First-principles data

HSE06 gives the (100) surface of Sr2RuO5 (space group Pnma) (ending in 2 O over Sr (out of SrRu), O, Ru (out of SrRu) and SrO, from the bulk band edges) an ionisation energy of 4.99 eV.